Computed values

Formula	Space group	Method	E_f [eV per atom]
CuLi₅O₃	No. 71	r2SCANh	-1.7
B₃O₆Sb	No. 5	GGA-PBE	-2.1